Q: What does HSE06 on r²SCAN geometries give for a Zn atom (neighbours O at 1.90, 1.94 and 2.14 Å; H at 1.62 Å; nearest metal Ga at 3.05 Å; 1.62 Å from the defect) at interstitial H (charge -1; as H on metal; nearest metals Zn at 1.6 Å, In at 1.9 Å, Zn at 2.5 Å, Ga at 3.5 Å and Ga at 3.5 Å) in InGaZnO$_{4}$ in the amorphous state (remark: such values missed their lab check; a learned potential made the glass; usually not the lowest form at this charge)?
A: The ⁶⁷Zn quadrupole coupling constant (C_Q) is 29.3 MHz and the asymmetry parameter of the nuclear quadrupole interaction is 0.61.

Q: What does DD-r²SCAN give for Zr-site Tc in monoclinic ZrO$_{2}$ (μ$_{tot}$(q = +2) = 1 μB, μ$_{tot}$(q = +1) = 2 μB) (remark: such values missed their lab check)?
A: The emission linewidth at 0 K for electron capture by the +2 charge state is 0.55 eV.

Q: What does B2GP-PLYP-D3(BJ)//ωB97X-D3(BJ) give for the gas-phase dissociation P(NEtMe)2(OH) → P(NEtMe)(OH) + NEtMe (remark: not checked against measurements)?
A: The 0 K bond dissociation energy is 3.01 eV.

Task: estimate the LAK ΔSCF on r²SCAN geometries result for an In atom (neighbours O at 2.05, 2.10, 2.15, 2.17, 2.18 and 2.47 Å; nearest metal Ga at 3.20 Å; 3.32 Å from the defect) at interstitial H (charge +1; as a hydroxyl; nearest metals Ga at 2.4 Å, In at 2.6 Å, Ga at 2.7 Å, Ga at 2.7 Å and In at 3.2 Å) in amorphous indium gallium zinc oxide with an atomic ratio of In:Ga:Zn = 3:2:1 (remark: not checked against measurements; a learned potential made the glass; without the cell's charged background, about 0.2 eV higher per unit of positive charge).
Answer: E$_{B}$(In 3d) − ⟨E$_{B}$(In 3d, defect-free film)⟩ -0.27 eV